DFT results

compound & case & functional & remark & log₁₀ of the net reaction rate per surface site (s⁻¹) at 150 °C, side reactions ignored & log₁₀ of the net reaction rate per surface site (s⁻¹) at 250 °C, side reactions ignored & log₁₀ of the net reaction rate per surface site (s⁻¹) at 350 °C, side reactions ignored \\
\hline
a-SiO$_{2}$ (4.1 OH/nm²) & reaction O-H* + RuCp2 → O-Ru(C5H5)* + CpH (RuCp2 = bis(cyclopentadienyl)ruthenium) at a full inhibitor layer of trimethoxy(propyl)silane (bound by Si(nPr)(OMe)3 + H* → SiC5H13O2* + CH4O; 2.8 per nm²), less one molecule per cell,, 1.45 nm² periodic slab, gas held at 10 Pa & transition-state theory on rev-vdW-DF2//r2SCAN+rVV10 & not checked against measurements; one patch of a glass that a learned potential made; the slab has a lower form; with estimated vibrations & -24.1 & -19.6 & -16.6 \\